DFT results

O (space group P42/mnm), at 2 GPa by rev-vdW-DF2 -> strong optical absorption onset E_onset at 10 μm⁻¹ 5.588 eV, optical reflectance for 589 nm light 4.348 %, 589 nm refractive index 1.527, 589 nm extinction coefficient 0.000, 193 nm refractive index 2.079, 193 nm extinction coefficient 0.989 [observed: O2 (solid) at ambient pressure: refractive index = 1.25 (4 K)]
AgLiIn2Te4 (space group I-4) by PET-OMat-S+D3(BJ) (machine-learned potential) -> Hill shear modulus 10.34 GPa, isotropic Young's modulus in the Voigt–Reuss–Hill (VRH) scheme 28.06 GPa, c11 39.97 GPa, c12 28.67 GPa, c13 29.05 GPa, c33 41.61 GPa
Pt5Pd3 (space group R-3m) by EAM (force field) -> volume per atom 14.8 Å³ per atom
Ag7Al (space group No. 139) by EAM (force field) -> Hill shear modulus 29.98 GPa, isotropic Young's modulus in the Voigt–Reuss–Hill (VRH) scheme 81.76 GPa, c11 121.4 GPa, c12 88.07 GPa, c13 89.21 GPa, c33 122.7 GPa